1. TlMg24Cd7PS31 (R3m): r²SCANh volume 23.4 Å3/atom